DFT results

PBEsol gives Pb3STe3Zn (space group Amm2) a cell volume per atom of 30.9 Å³ per atom.

MS-B86bl gives CaNi4P2Si (space group P4/mmm) a ΔE_f of -0.62 eV atom⁻¹.